Simulation summary

[DFT-PBEsol] CdZnTe2(110) (I-42d, #122), d_slab = 6.7 Å: electron affinity (EA) = 3.68 eV
[DFT-PBE] BiSbTe3, sheet: electron affinity (EA) = 4.48 eV
[DFT-PBE] rock salt BaS(110), d_slab = 13.7 Å: electron affinity (EA) = 1.92 eV; vs experimental value: BaS (cubic, Fm-3m): electron affinity 0.84 eV (800 K)
[PBE+D3(BJ)] GeP (C2/m, #12), atomically thin sheet, thickness of 2 layers (remark: doubtful: the k-mesh, or the interpolation on it, may be too coarse): electron affinity (EA) = 4.35 eV
[MS2] KNaTe (Pnma), (001) surface, 18.8 Å film: electron affinity (EA) = 1.40 eV
[HSE06@PBE] GaAlAs2(11-20) (P3m1, #156), d_slab = 4.0 Å: electron affinity (EA) = 3.44 eV
[optB86b-vdW] SiC (Ama2), (100) surface, 8.6 Å film: electron affinity (EA) = 5.13 eV; vs experimental value: SiC (4H, P63mc): electron affinity 3.55 eV
[PW91] WSTe (P-3m1, #164), atomically thin sheet, thickness of 3 layers (remark: doubtful): electron affinity (EA) = 3.32 eV